* ZrO₂ in the amorphous state, one triplet O2 molecule, lowest-energy interstitial site of one cell, centre 2.09 Å from the nearest pristine host atom, shortest nonbonded contact O···O 2.39 Å: rev-vdW-DF2 on r2SCAN+rVV10 geometries (remark: not checked against measurements; a learned potential made the glass; bonds of the glass change; the search can miss sites where the gas takes an electron or reacts) solution energy (from the free gas, negative if bound) 0.88 eV
* NbAl₃ (niobium trialuminide) (space group I4/mmm), substitutional Ge impurity at the Nb site: PBEsol on r2SCAN geometries (remark: not checked against measurements) solution energy (against bulk Ge and bulk Nb) 3.72 eV
* RhAl (rhodium aluminide) (space group Pm-3m), substitutional Cr impurity at the Rh site: RPBE on r2SCAN geometries (remark: not checked against measurements) solution energy (against bulk Cr and bulk Rh) 2.16 eV
* TiSi₂ (titanium disilicide) (space group Cmcm), Re at an interstitial site: optB86b-vdW on r2SCAN geometries (remark: not checked against measurements) solution energy (against bulk Re) 2.73 eV
* an extra Mo atom in amorphous GeSe, charge +2, Fermi level at mid-gap, mean over cells' lowest sites: PBEsol on r2SCAN geometries (remark: not checked against measurements; a learned potential made the glass) solution energy (against bulk Mo) 0.35 eV, solution energy (against a free Mo atom) -6.77 eV
* Hf (hafnium) (space group P6₃/mmc), B at an interstitial site, lowest-energy site, B coordinated by 6 Hf, B from B₂H₆ with H₂ released: RPBE on rescaled r2SCAN geometries (remark: the same calculation in r2SCAN missed its lab check on heats of solution) solution energy (without zero-point energy) -0.44 eV, solution energy (with zero-point energy from r2SCAN) -0.76 eV
* ZrB2 (space group P6/mmm), interstitial Cd: RPBE on r2SCAN geometries (remark: not checked against measurements; may not be converged with the cell's size; it pushes an atom of B off its site) solution energy (against bulk Cd) 10.74 eV
* NbN (niobium nitride) (space group P-6m2), Pt at an interstitial site: optB86b-vdW on r2SCAN geometries (remark: not checked against measurements; it pushes an atom of N off its site) solution energy (against bulk Pt) 11.23 eV
* WC (tungsten carbide) (space group P-6m2), substitutional Be impurity at the W site: RPBE on r2SCAN geometries (remark: not checked against measurements; may not be converged with the cell's size) solution energy (against bulk Be and bulk W) 4.36 eV
* interstitial Na in amorphous Ti₄₂Si₈N₅₀, inserted into the largest voids, then relaxed, average over sites: RPBE on r2SCAN geometries (remark: not checked against measurements; a learned potential made the glass) solution energy (against bulk Na) 0.04 eV
* an extra W atom in amorphous GeSe, charge +6, Fermi level at mid-gap, mean over cells' lowest sites: HSE06 on r2SCAN geometries (remark: not checked against measurements; a learned potential made the glass) solution energy (against a free W atom) -3.35 eV
* PtAl₂ (platinum dialuminide) (space group Fm-3m), substitutional Cr impurity at the Pt site, chemical potentials bounded by the elemental phases or spontaneous vacancy formation, competing compounds not considered: optB86b-vdW on r2SCAN geometries (remark: not checked against measurements) solution energy (Pt-rich, Cr from bulk Cr) 4.17 eV, solution energy (Al-rich, Cr from bulk Cr) 1.52 eV
* an extra Ta atom in amorphous Si2N2O, charge 0, mean over cells' lowest sites: PBEsol on r2SCAN geometries (remark: not checked against measurements; a learned potential made the glass; the guest binds to a flaw of the glass in some cells) solution energy (against bulk Ta) 2.04 eV, solution energy (against a free Ta atom) -6.89 eV
* Ta₂AlC (space group P6₃/mmc), substitutional K impurity at the Al site: PBEsol on r2SCAN geometries (remark: not checked against measurements) solution energy (against bulk K and bulk Al) 5.55 eV
* TiC (titanium carbide) (space group Fm-3m), substitutional Ga impurity at the C site: optB86b-vdW on r2SCAN geometries (remark: not checked against measurements) solution energy (against bulk Ga and diamond) 3.59 eV
* Ti₃SiC₂ (titanium silicon carbide) (space group P6₃/mmc), substitutional Au impurity at the C site: PBEsol on r2SCAN geometries (remark: not checked against measurements) solution energy (against bulk Au and diamond) 5.60 eV
* TiAl (titanium aluminide) (space group P4/mmm), one Cl atom captured by the Ti monovacancy, 4 Ti and 4 Al neighbouring Cl, after migration of one Al from its own sublattice to that of Ti, energy to create the vacancy included, Cl supplied by HCl liberating H₂, Ti removed to a pure Ti reservoir: RPBE on rescaled r2SCAN geometries (remark: not checked against measurements; run without spin, though r2SCAN would give the crystal moments) solution energy (without zero-point energy) 2.59 eV, solution energy (with zero-point energy from r2SCAN) 2.58 eV
* ZrC (zirconium carbide) (space group Fm-3m), substitutional Mn impurity at the C site, chemical potentials bounded by the elemental phases or spontaneous vacancy formation, competing compounds not considered: RPBE on r2SCAN geometries (remark: not checked against measurements) solution energy (Zr-rich, Mn from bulk Mn) 4.69 eV, solution energy (C-rich, Mn from bulk Mn) 5.57 eV
* low-density a-SiO₂ with one extra La atom, q = +2, midgap Fermi level, mean over the most stable site in each supercell: r2SCAN meta-GGA (remark: not checked against measurements; the glass is a bond-switching model) solution energy (against bulk La) -0.10 eV, solution energy (against a free La atom) -4.03 eV
* CoSi₂ (cobalt disilicide) (space group Fm-3m), substitutional vanadium impurity at the Si site: RPBE on r2SCAN geometries (remark: not checked against measurements) solution energy (against bulk V and bulk Si) 0.04 eV
* Zr (zirconium) (space group P6₃/mmc), Pd at an interstitial site: RPBE on r2SCAN geometries (remark: not checked against measurements) solution energy (against bulk Pd) 0.91 eV
* amorphous GeSe2, one Cl2 molecule, at one cell's lowest site, centred 3.25 Å from the nearest atom of the undisturbed glass, closest contact Cl to Se 2.69 Å: PBE0-D3(BJ) on r2SCAN+rVV10 geometries (remark: not checked against measurements; a learned potential made the glass; for the intact gas, which may also react with the glass; the gas is partly an ion, which semilocal DFT favours) solution energy (from the free gas, negative if bound) -0.50 eV
* TaN (tantalum nitride) (space group P-6m2), substitutional Au impurity at the N site: optB86b-vdW on r2SCAN geometries (remark: not checked against measurements; may not be converged with the cell's size) solution energy (against bulk Au and N2) 11.81 eV
* V₂AlC (vanadium aluminum carbide) (space group P6₃/mmc), substitutional Ag impurity at the Al site: r2SCAN meta-GGA (remark: not checked against measurements) solution energy (against bulk Ag and bulk Al) 1.41 eV